{"formula": "orthorhombic BaAg2SnSe4", "sg": "#23", "xc": "r2SCAN+rVV10", "bulk modulus K [GPa]": 37}
{"formula": "KCuIn2Se4", "sg": "Cc", "xc": "r²SCAN", "ΔE_f [eV per atom]": -0.8}